DFT results

According to HSE06, Fe2RhAu (Pmmm, no. 47) has a calculated band-gap energy of 0.00 eV.

At the r²SCAN level, BaZnGa (P-6m2, no. 187) shows a real part ε1 of the complex permittivity for 633 nm light of -6.8 and an imaginary part of the dielectric function at 633 nm of 9.2.

According to r2SCAN+U+rVV10, NaAg2CuCl5 (Cmc21, no. 36) has an average Bader volume per Na atom of 9.0 Å^3, an average Bader volume per Ag atom of 21.0 Å^3, an average Bader volume per Cu atom of 13.4 Å^3 and an average Bader volume per Cl atom of 28.4 Å^3.

According to r²SCAN, Sr2CuReO6 (C2/m, no. 12) has a shortest Re–O bond length of 1.89 Å, a shortest Cu–O bond length of 2.13 Å and a shortest Sr–O bond length of 2.47 Å.